Computed values

Compound	System	Functional	Remark	Result
Ag_Al defect 2.2 Å beneath the Al/Ir-terminated (110) surface of IrAl	-	rev-vdW-DF2	this method missed its lab check on pure metals	substitution energy (Ag taken from solid Ag, Al returned to solid Al) 3.59 eV; segregation energy (from the like site 4.4 Å deep, negative if this site is favored) 0.26 eV
H adatom on F-terminated Si(100)-(2×1) (one F per dimer atom)	surface coverage 0.85 /nm²	r²SCAN+rVV10	not checked against measurements; a bond of the surface opens	adsorption energy (negative if bound) -1.46 eV; adsorption energy (against half a free H2 molecule) 0.87 eV
[Sn(OH)4(H2O)2](aq) + HSO4⁻(aq) + H⁺(aq) ⇌ [Sn(SO4)(OH)2(H2O)3](aq) + H2O	ligand, in any protonation state: sulfate	DLPNO-CCSD(T)/CBS//B3LYP-D4 plus ωB97M-V/SMD solvation with no outer waters and a literature proton hydration energy	not checked against measurements, and ωB97M-V/SMD's mean absolute error on binding constants is 8.1 log units	log10 of the equilibrium constant at 25 °C 4.7
gas-phase dissociative ionization e⁻ + Co(CO)(NO)(SMe2) → Co(NO)(SMe2)⁺ + CO + 2 e⁻	-	ωB97M-V//ωB97X-D3(BJ)	not checked against measurements; far from the other functionals; spin-contaminated; a ground state's spin is unsure	thermochemical threshold energy at 0 K 7.35 eV